## N dangling bond (backed by three Ga) with added H near the interface of Al2O3 on Al0.25Ga0.75N(0001), depth 1.2 Å in the Al0.25Ga0.75N, N-polar (000-1) face against Al2O3, interface 2
DFT (r2SCAN) results
remark: one site in one model; a lower structure may be missing; not checked against measurements
binding energy (positive if bound) relative to interstitial H 5.0 Å into the Al0.25Ga0.75N (Fermi level at the VBM of Al0.25Ga0.75N): 2.25 eV
binding energy (positive if bound) relative to interstitial H 5.0 Å into the Al0.25Ga0.75N (Fermi level at mid-gap of Al0.25Ga0.75N): 3.24 eV
binding energy (positive if bound) relative to interstitial H 5.0 Å into the Al0.25Ga0.75N (Fermi level at the CBM of Al0.25Ga0.75N): 2.05 eV